compound; space group; method; ΔH_f [eV per atom]
actinium copper magnesium sulfide (AcCuMgS3); No. 63; HSEsol; -1.5
CaCo2Ni3 intermetallic; No. 191; r²SCAN; 0.0
K2Ga3 intermetallic; No. 139; PBE; -0.2
ZrMn3FePt5; Pm; r²SCAN; -0.7